DFT results

Sc3In2Al in P4/mmm, no. 123 was studied in DFT-PBEsol, where its 300 K current-weighted mean free path of conduction electrons equals 7.2 nm and its current spin polarisation magnitude abs(P) equals 0.0 %.
Within DFT-PBEsol, FeNi3 in I4/mmm is found to have a 300 K current-weighted mean free path of conduction electrons of 70 nm and a spin polarisation of the current towards the majority spin of 95 %.
Within DFT-PBEsol, Co4Pt5 in I4/mmm, no. 139 is found to have a 300 K current-weighted mean free path of conduction electrons of 22 nm and a spin polarisation of the current towards the majority spin of 85 %.
NbMnCo4 in F-43m, no. 216 was studied in DFT-PBEsol, where its 300 K current-weighted mean free path of conduction electrons equals 5.2 nm and its spin polarisation of the current towards the majority spin equals 62 %.
Within DFT-PBEsol, FeRu4Al3 in P4/mmm is found to have a 300 K current-weighted mean free path of conduction electrons of 10 nm and a current spin polarisation magnitude abs(P) of 0.0 %.
Within DFT-PBEsol, Fe7Al2 in P-3m1 is found to have a 300 K current-weighted mean free path of conduction electrons of 7.4 nm and a spin polarisation of the current towards the majority spin of 75 %.
LaMn2Ge2 in I4/mmm, no. 139 was studied in DFT-PBEsol, where its 300 K current-weighted mean free path of conduction electrons equals 1.7 nm and its current spin polarisation magnitude abs(P) equals 0.0 %.
Within DFT-PBEsol, CrPt8 in I4/mmm, no. 139 is found to have a 300 K current-weighted mean free path of conduction electrons of 6.0 nm and a spin polarisation of the current towards the majority spin of -20 %.
L12 Ni3Pt in Pm-3m was studied in DFT-PBEsol, where its 300 K current-weighted mean free path of conduction electrons equals 34 nm and its spin polarisation of the current towards the majority spin equals 67 %.
Within DFT-PBEsol, Mn3Co3Si2 in R3m is found to have a 300 K current-weighted mean free path of conduction electrons of 1.9 nm and a spin polarisation of the current towards the majority spin of 100 %.
kagome FeSn in P6/mmm was studied in DFT-PBEsol, where its 300 K current-weighted mean free path of conduction electrons equals 5.3 nm and its spin polarisation of the current towards the majority spin equals 24 %.
Within DFT-PBEsol, Co5Ni in Amm2, no. 38 is found to have a 300 K current-weighted mean free path of conduction electrons of 59 nm and a spin polarisation of the current towards the majority spin of 91 %.
Within DFT-PBEsol, orthorhombic CaFeO3 is found to have a 300 K current-weighted mean free path of conduction electrons of 5.0 nm and a spin polarisation of the current towards the majority spin of -33 %.
Within DFT-PBEsol, Mn3Fe8Si5 in Pm-3m, no. 221 is found to have a 300 K current-weighted mean free path of conduction electrons of 1.9 nm and a current spin polarisation magnitude abs(P) of 0.0 %.
Within DFT-PBEsol, NiPd in C2/m, no. 12 is found to have a 300 K current-weighted mean free path of conduction electrons of 61 nm and a spin polarisation of the current towards the majority spin of 85 %.
Mn3B2 in P4/mbm was studied in DFT-PBEsol, where its 300 K current-weighted mean free path of conduction electrons equals 3.2 nm and its spin polarisation of the current towards the majority spin equals -55 %.